We ran PET-OMAD-S (machine-learned potential) on the neutral Pt vacancy (V_Pt) (site 5 of 7) in Pt11Al5 in P2/m (32-atom cell, Pt-rich) and found that its formation energy E_f is 1.78 eV. We ran MACE-MPA-0 (machine-learned potential) on neutral antisite Co on the vanadium sublattice (Co_V) (next to 10 Co and 2 V) in V3Co13 in Amm2 (32-atom cell, V-rich) and found that its formation energy E_f is 0.15 eV. When a neutral Hg self-interstitial (Hg_i) in Ca2HgBr6 in C2/m (27-atom cell, from the pure elements) is calculated with r²SCAN+D4 (remark: doubtful: it includes the strain energy of another functional's geometry), the formation energy E_f is 0.97 eV. When neutral antisite Au on the Ga sublattice (Au_Ga) (site 1 of 2) in V12AuGa3 in Pmmm (32-atom cell, from the pure elements) is calculated with r²SCAN, the formation energy E_f is 0.35 eV. When a neutral Pt interstitial in PtS in P42/mmc (under +1.5% of biaxial strain in the (001) plane, 32-atom cell, Pt-rich) is calculated with optB88-vdW (remark: doubtful: it includes the strain energy of another functional's geometry), the formation energy E_f is 3.79 eV. When neutral O at an interstitial site (O_i) in Pt3Pd3GeSi2 in P3 (27-atom cell, from the pure elements) is calculated with HSE06 (remark: doubtful: it includes the strain energy of another functional's geometry), the formation energy E_f is 0.73 eV. When the neutral B vacancy (V_B) in MgB in R-3m (52-atom cell, B-rich) is calculated with r²SCAN, the formation energy E_f is 2.27 eV. When the neutral S vacancy (V_S) in a sheet of Hf3S2SeTe3 (36-atom cell, from the pure elements) is calculated with r²SCAN, the formation energy E_f is 4.43 eV. When a neutral Y self-interstitial (Y_i) in Y6NiIn2 in P-62m (27-atom cell, from the pure elements) is calculated with MACE-MPA-0 (machine-learned potential), the formation energy E_f is 1.85 eV. We ran r²SCAN on neutral H at an interstitial site (H_i) in ordered SrPd2P1.5Sb0.5 in P-4m2 (30-atom cell, from the pure elements) and found that its formation energy E_f is 0.30 eV. When a neutral Ca self-interstitial (Ca_i) in Ca3Au2Ga7 in C2/m (36-atom cell, from the pure elements) is calculated with HSE06 (remark: doubtful: it includes the strain energy of another functional's geometry), the formation energy E_f is 2.08 eV. We ran PET-OMAD-S (machine-learned potential) on the neutral Mo vacancy (V_Mo) in NbMo2Pt in P4_2/mmc (32-atom cell, from the pure elements) and found that its formation energy E_f is 2.67 eV. We ran r²SCAN+D3(BJ)-ATM on a neutral B interstitial in Nb3Pd2 in I4/mmm (25-atom cell, Pd-rich) and found that its formation energy E_f is 0.61 eV. When a neutral Se interstitial in Cd4HgZnSe6 in P3m1 (48-atom cell, from the pure elements) is calculated with PBEsol, the formation energy E_f is 1.35 eV. We ran PBEsol on neutral C at an interstitial site (C_i) in La2AuGa7 in P-4m2 (30-atom cell, from the pure elements) and found that its formation energy E_f is 2.54 eV. We ran PBEsol on a neutral C-on-B antisite in YRhBC in P4/nmm (32-atom cell, from the pure elements) and found that its formation energy E_f is 0.77 eV. We ran MACE-MPA-0 (machine-learned potential) on a neutral Ir self-interstitial (Ir_i) in Ba2Rh3IrSn4 in P-4m2 (30-atom cell, from the pure elements) and found that its formation energy E_f is 1.71 eV. We ran HSE06 on neutral antisite Pd on the Ni sublattice (Pd_Ni) in ScPdNi4 in F-43m (24-atom cell, from the pure elements) (remark: doubtful: it includes the strain energy of another functional's geometry) and found that its formation energy E_f is -0.20 eV. We ran r²SCAN+SOC on the neutral Sb vacancy (V_Sb) (site 3 of 4) in In2AlAsSb2 in P3m1 (36-atom cell, from the pure elements) (remark: doubtful: it includes the strain energy of another functional's geometry) and found that its formation energy E_f is 3.44 eV. We ran PET-OMat-S+D3(BJ) (machine-learned potential) on the neutral Ga vacancy (V_Ga) (site 3 of 3) in Ga2AlN3 in P-4m2 (48-atom cell, from the pure elements) and found that its formation energy E_f is 7.33 eV. When the neutral Cu vacancy (V_Cu) (next to 12 Cu) in Cu7Ge in Fm-3m (32-atom cell, Ge-rich) is calculated with r²SCAN+SOC, the formation energy E_f is 0.86 eV. When neutral He at an interstitial site (He_i) in MgRh4Al3 in P4/mmm (32-atom cell, from the pure elements) is calculated with LDA (remark: doubtful: it includes the strain energy of another functional's geometry), the formation energy E_f is 4.49 eV. We ran SevenNet-0 (machine-learned potential) on a neutral Sr vacancy (17-fold site) in Sr3Mg9Zn2 in Immm (42-atom cell, from the pure elements) and found that its formation energy E_f is 1.57 eV. We ran r²SCAN on neutral antisite Se on the S sublattice (Se_S) in ordered RbAsS0.5Se1.5 in P1 (32-atom cell, from the pure elements) and found that its formation energy E_f is 0.18 eV. We ran HSE06 on the neutral Se vacancy (V_Se) (next to 3 In and 1 Mg) in MgIn5Se8 in I-4m2 (28-atom cell, from the pure elements) (remark: doubtful: it includes the strain energy of another functional's geometry) and found that its formation energy E_f is 2.71 eV. When neutral antisite P on the B sublattice (P_B) in Al3BP2As2 in Pmm2 (72-atom cell, from the pure elements) is calculated with r²SCAN (remark: doubtful), the formation energy E_f is 0.29 eV. When the neutral Ta vacancy (V_Ta) in MgTa2Pd9 in P4/mmm (24-atom cell, from the pure elements) is calculated with PET-MAD-S 1.6 (machine-learned potential), the formation energy E_f is 1.81 eV. We ran r²SCAN on the neutral Zr vacancy (V_Zr) (3-fold site) in Zr8N2O in C2/m (33-atom cell, from the pure elements) and found that its formation energy E_f is 4.34 eV. We ran r²SCAN on the neutral F vacancy (V_F) in CrAlF6 in P-31c (48-atom cell, from the pure elements) and found that its formation energy E_f is 5.36 eV. When the neutral Cl vacancy (V_Cl) (next to 6 Cs) in Cs3MnCl5 in I4/mcm (36-atom cell, from the pure elements) is calculated with PBEsol, the formation energy E_f is 3.63 eV. We ran HSE06 on the neutral Se vacancy (V_Se) (site 3 of 4) in BeCd4SSe4 in R3m (40-atom cell, from the pure elements) (remark: doubtful: it includes the strain energy of another functional's geometry) and found that its formation energy E_f is 2.87 eV. We ran r²SCAN on the neutral In vacancy (V_In) (site 2 of 8) in ordered InP0.625Sb0.375 in Cm (32-atom cell, from the pure elements) (remark: doubtful) and found that its formation energy E_f is 2.18 eV.